First-principles data

## gas-phase dissociation InMe2(SiH3)⁺ → InMe(SiH3) + CH3⁺
ωB97M-V//ωB97X-D3(BJ) results
remark: not checked against measurements
dissociation energy D_0: 4.45 eV

## TiSi2 (space group Fddd, #70), vacancy-mediated migration of Ga, substitutional on the Si site, paired with V_Si, lattice parameters a < b < c
r2SCAN results
remark: not checked against measurements; activation energies built on it missed their lab check
migration barrier within the (001) plane: 0.63 eV
upper bound on the 3D migration barrier: 0.82 eV
energy of the highest solute–vacancy exchange transition state above the lowest-energy solute–vacancy pair: 0.60 eV

## aqueous cleavage of the Si-O bond of Si(OH)3-OAl(OH)3⁻ (a cluster model of a silicate of Al) by water, +3 explicit H2O, pure H2O, associative
B3LYP-D4/C-PCM results
remark: this method missed its lab check; the metal has fewer neighbors than in many solids, so may react far more easily than its film; the metal may hold too few waters; forms with a further bridge, which can be much lower, were left out
ΔG at 25 °C from the lower to the upper of the two points defining the ωB97M-V barrier: 119.4 kJ mol⁻¹

## an O vacancy near the interface of amorphous HfO2 on amorphous In3GaZn2O8, 0.5 Å into the amorphous In3GaZn2O8 from interface 2
HISS results
remark: one site in one model; shallow levels aren't counted; the defect moves or rebonds away from this site; a lower structure may be missing
most stable charge state over the full E_F range of the a-In3GaZn2O8 bandgap: 2 e

## lithium–cobalt neutral-atom pair in isolation, pair energy minus the sum of the isolated-atom energies, lowest state found
scalar-relativistic CCSD(T) results
remark: not checked against measurements
E_int at R = 1.4 Å: 2.187 eV
E_int at R = 1.5 Å: 1.258 eV
E_int at R = 1.6 Å: 0.543 eV
E_int at R = 1.8 Å: -0.415 eV
E_int at R = 2 Å: -0.913 eV

## 4H-SiC (space group P63mc), interstitial H next to interstitial N, 4H polytype, charge +1, Cs symmetry, local vibrational mode: the highest of 5, mainly a stretch of C-H
HSE06 at r²SCAN's lattice results
ω_harm: 3006 1/cm

## t-ZrO2 (110) slab in vacuum (P42/nmc, 6 cation layers), planes indexed using lattice constants 3.6, 3.6, 5.2 Å, surface oxygen replaced by NH, 1 on each face of the 26 Å² cell
r²SCAN+rVV10 results
remark: not checked against measurements; it may have no barrier to the lower form; only metastable
cation layer 1–2 spacing (surface layer = 1, avg. of both sides): 2.564 Å
cation layer 2–3 spacing (surface layer = 1, avg. of both sides): 2.577 Å
cation layer 3–4 spacing (surface layer = 1, avg. of both sides): 2.556 Å

## AlN(10-10), with one F on each top Al and one H on each top N, band of the Al-F stretch of F bonded to Al (one mode per cell), A_cell = 0.9 nm²
rev-vdW-DF2 results
remark: not checked against measurements
per-cell infrared absorption intensity for light polarized normal to the surface: 190 km/mol

## O on Bi's site in free-standing monolayer BiOCl
r²SCAN+rVV10 results
remark: not checked against measurements
E^f[D^0] with O2 gas and solid Bi as reservoirs: 6.77 eV

## Si–Ge oxidation reaction between ClO⁻ and the Si(GeH3)(OH)2–GeH3 molecular cluster model of SiGe in aqueous solution, 3 additional explicit water molecules, 1 M etchant, stepwise oxidation
PBE0-D3(BJ)/SMD//B3LYP-D4 results
remark: this method missed its lab check
G_rel of the reactant complex (RC) at 25 °C, with the infinitely separated reactants set to zero: 10.7 kJ mol⁻¹
free energy ΔG of the reaction intermediate referenced to infinitely separated reactants (adduct, 25 °C): 33.1 kJ mol⁻¹
Gibbs energy of the second transition state relative to the separated reactants (Ge-O forms, Si-Ge breaks and O-Cl breaks, 25 °C): 39.2 kJ/mol
G(product complex) − G(separated reactants) at 25 °C: -421.0 kJ mol⁻¹

## MoH2Cp2 adsorbed on Mo(110) precovered with 11.4 H per nm², lateral cell area: 1.75 nm²
rev-vdW-DF2 results
remark: this method missed its lab check on clean surfaces; an adsorbed state may be short-lived
energy of adsorption (negative = exothermic): -3.41 eV

## antipolar orthorhombic Pbca Hf0.5Zr0.5O2, -1% biaxial strain relative to the polar phase's (111) plane, lowest-energy orientation for this phase, one Hf16Zr16O64 SQS cell
r²SCAN+rVV10 results
remark: not checked against measurements
ΔE vs. polar Pca21 film: -19.9 meV per formula unit